Computed values

Compound & Symmetry & Case & Theory & Remark & Result \\
\hline
Ga₄NP₂As & Pm & neutral antisite gallium on the phosphorus sublattice (site 2 of 2), 32-atom cell, chemical potentials of the pure elements & DFT-PBEsol & doubtful: it includes the strain energy of another functional's geometry & E_form 2.24 eV \\
Al₄NP₂As & Cm & neutral antisite nitrogen on the arsenic sublattice, 32-atom cell, chemical potentials of the pure elements & DFT (r2SCAN) & doubtful: it includes the strain energy of another functional's geometry & E_form -0.09 eV \\
Fe2Zr3Si4 & C2/m & (010) surface, 3.9 Å film & hybrid DFT (HSE06) & - & density of states within about 0.2 eV of the Fermi energy 0.405 states/eV per atom \\
IrSc₆Sb₂ & P6̄2m & - & PET-OMAD-S (machine-learned potential) & - & average volume per atom 21.6 A^3/atom \\
Hf5Ti5Ge6 & Amm2 & neutral O interstitial, 32-atom cell, from the pure elements & SevenNet-l3i5 (machine-learned potential) & - & E_form -5.34 eV \\
AgRbS₃ & - & (001) film, roughly 10 angstroms thick, using the ordered phase's crystallographic axes, outermost sulfur atoms replaced by tellurium & vdW-DF2 & - & calculated band gap E_g 1.40 eV \\
(100) Au₂Sr₄N surface & I4/mmm & 10.1 Å slab & hybrid DFT (HSE06) & doubtful & density of states within about 0.2 eV of the Fermi energy 0.330 states/eV per atom \\
MoNb₇ & P4/mmm & neutral niobium vacancy defect (site 4 of 4), 32-atom simulation cell, Mo-rich chemical potentials & DFT (r2SCAN) & - & E_form 3.81 eV \\